Calculated properties

Compound, Space group, Case, Functional, Remark, Result
orthorhombic GaVO4, No. 63, Si_Ga defect, r²SCAN with HSE06 band edges, further charges may be stable, (+/0) donor level above the valence band 3.84 eV; (+/0) donor level below the conduction band 0.92 eV
Sc2TiO5, Cmc21, "(010) surface, ending in O over O and ScTi, from the bulk band edges", r2SCAN, -, E_vac − E_CBM 4.13 eV
tetragonal YNiB4(101), No. 139, "top layer 2 B, then 2 Ni", r2SCAN, -, work function φ 5.22 eV
tetragonal La3Nb2N6(001), No. 139, "top layer N, then La", r2SCAN, -, work function φ 2.00 eV
tetragonal CsBa2Ta3O10, No. 123, "V_Ba defect, in the growth that favours it most", r²SCAN with HSE06 band edges, -, energy of defect formation with the Fermi level at the gap centre 2.14 eV
monoclinic InNbO4, No. 13, O_i defect, r²SCAN with HSE06 band edges, further charges may be stable, emission bandwidth at room temperature for electron capture by a center of charge -1 0.81 eV
cubic Ba2SmOsO6(111), No. 225, "top layer a half-occupied layer of Sm, then Ba, from the bulk band edges", r2SCAN, "The ionisation energy lies outside the usual range, so it may be wrong; 4f levels left out", E_vac − E_CBM 0.85 eV
tetragonal La2IrGa10(001), No. 139, "top layer a half-occupied layer of Ga, then Ga", r2SCAN, -, work function φ 4.23 eV
rhombohedral Ba4CaS5(10-14), No. 166, "top layer a half-occupied layer of CaS, then Ba", r²SCAN+rVV10, -, specific surface energy 0.77 J/m²
rhombohedral K3B6O10Br, No. 160, -, r²SCAN with HSE06 band edges, only lower bounds, p-type limit of E_F − E_V 0.63 eV
tetragonal WSi2, I4/mmm, "(101) surface, ending in Si over W", r2SCAN, -, specific surface energy 2.27 J/m²
AgCSO3F3, R-3, "(10-11) surface, ending in F over AgO, from the bulk band edges", HSE06, -, E_vac − E_CBM 2.89 eV